Simulation summary

Compound & System & Functional & Remark & Log10 of the rate of crossing the barrier in s⁻¹ (from the gas at 1 Torr, per free site, 25 °C) & Log10 of the rate of crossing the barrier in s⁻¹ (from the gas at 1 Torr, per free site, 250 °C) & Log10 of the rate of crossing the barrier in s⁻¹ (from the gas at 1 Torr, per free site, 600 °C) & Log10 of the rate constant of crossing the barrier in s⁻¹ (from the adsorbed state, 25 °C) & Log10 of the rate constant of crossing the barrier in s⁻¹ (from the adsorbed state, 250 °C) & Log10 of the rate constant of crossing the barrier in s⁻¹ (from the adsorbed state, 600 °C) \\
\hline
Si(100)(2×1) with two F atoms per dimer (one on each Si) & etch step (*Si)2(*SiF)SiF + HF(g) → (*Si)(*SiF)SiF2 + *SiH (HF breaking the Si-Si back bond; biaxially strained by +2%), in-plane cell area of 1.23 nm² & transition-state theory on HSE06-D3(BJ)//r²SCAN+rVV10 with a ωB97M-V cluster correction & r2SCAN+rVV10 missed its lab check on barriers & -18.2 & -9.2 & -4.2 & -14.4 & -3.0 & 3.0 \\